* TiNbRu2Co2 in Imm2: HSE06 density of states within about 0.2 eV of the Fermi energy 0.891 states/eV per atom